Calculated properties

[r2SCAN+U] monoclinic CaFe5O7 [P21/m]: magnetic moment per atom = 0.00 Bohr magnetons per atom
[r2SCAN] cubic CaY12Co6 [Im-3]: magnetic moment per atom = 0.07 Bohr magnetons per atom